Computed values

| crystal | space group | system | functional | result |
|---|---|---|---|---|
| CsInSe2 | Immm | - | r2SCAN+rVV10 | computed lowest direct bandgap 1.49 eV |
| GdPdP | P63/mmc | - | r²SCAN | magnetization M 2.36 μB per atom |
| AsF4K | C2 | - | r2SCAN+rVV10 | magnetization M 0.00 μB per atom |
| Co2HfSi3Ta2 | Cmcm | - | PBE | formation energy per atom -0.71 eV atom⁻¹ |
| ScNi2H6 | P6/mmm | - | r²SCAN | ρ_calc 4.54 g/cc; energy above the convex hull of competing phases 4 meV atom⁻¹; energy of cohesion 3.34 eV atom⁻¹; electronic density of states at the Fermi level N(E_F) 0.09 per eV per atom |
| ScRuSn | P-62m | - | r²SCAN | ρ_calc 7.90 g/cc; energy above the convex hull of competing phases 13 meV atom⁻¹; energy of cohesion 5.10 eV atom⁻¹; electronic density of states at the Fermi level N(E_F) 0.56 per eV per atom |
| K4Sn | Im-3m | - | r2SCAN+rVV10 | ρ_calc 1.56 g/cc; energy of cohesion 1.49 eV atom⁻¹; electronic density of states at the Fermi level N(E_F) 0.157 per eV per atom |
| AgAuCl4Tl2 | Fmmm | - | r²SCAN | volume 28.2 Å3/atom |
| Lu3PbB | Pm-3m | - | r²SCAN | shear modulus 63.4 GPa; E 148 GPa |
| BaFeNiAs2 | I-4m2 | double counting: fixed, kelvin: 600 | PBEsol+DMFT at 600 K with a fixed double counting, paramagnetic | band gap of the paramagnetic state from DMFT 0.0 eV; DMFT mass enhancement 2.7; DMFT-calculated electronic heat capacity coefficient per f.u. 43.3 mJ/(mol K²); maximum single-axis long-lived local moment of the paramagnetic phase from DMFT 1.5 Bohr magnetons; maximum instantaneous local moment along a single axis (DMFT) 2.20 Bohr magnetons |
| CePt2Si2 | P4/nmm | - | PBE | magnetization M 0.00 μB per atom |
| BaNi3Sb3 | Pm-3 | - | r²SCAN | formation energy per atom -0.38 eV atom⁻¹ |
| FO2Ti2 | C2/c | - | r²SCAN | ρ_calc 4.38 g/cc; energy of cohesion 6.17 eV atom⁻¹; electronic density of states at the Fermi level N(E_F) 0.162 per eV per atom |
| KPdRb | F-43m | - | r2SCAN+rVV10 | formation energy per atom 0.15 eV atom⁻¹ |
| BrOY | I4/mmm | - | r2SCAN+D3 | magnetization M 0.00 μB per atom |
| AsSSc2 | P4/mmm | - | r²SCAN | ρ_calc 4.27 g/cc; energy of cohesion 5.34 eV atom⁻¹; electronic density of states at the Fermi level N(E_F) 0.354 per eV per atom |
| Cs3HPt | Pm-3m | - | r2SCAN+rVV10 | ρ_calc 5.82 g/cc; energy above the convex hull of competing phases 142 meV atom⁻¹; energy of cohesion 2.25 eV atom⁻¹ |
| KTiF5 | Imm2 | - | r²SCAN | magnetization M 0.00 μB per atom |
| AlBO3 | Pbca | - | r2SCAN0 | computed band gap E_g 10.03 eV |
| Ga2P4Sr3 | Pnnm | - | r²SCAN | ε_∞ (r2SCAN) 8.47 |
| Al2Gd6Pd | Immm | - | r²SCAN | maximum local magnetic moment 7.40 Bohr magnetons; saturation magnetic polarisation J_s 0.00 T; Fermi-level spin polarization magnitude 0.0 %; energy change from FM to the most stable non-FM ordering -21 meV per magnetic atom |
| La2LiNiO6 | R-3 | - | r²SCAN | volume 11.1 Å3/atom |
| Br3MgTl | Pnma | - | r2SCAN+rVV10 | volume 28.1 Å3/atom |
| Cs8Se3 | Pm-3m | - | r2SCAN+rVV10 | ρ_calc 3.52 g/cc; energy above the convex hull of competing phases 50 meV atom⁻¹; energy of cohesion 2.33 eV atom⁻¹ |